CH2C(C)CC(CH)CH(ads) on Ru(10-15) | rev-vdW-DF2 | shortest bond from adsorbate C to surface Ru: 1.98 Å | longest C-C bond length within the adsorbate: 1.51 Å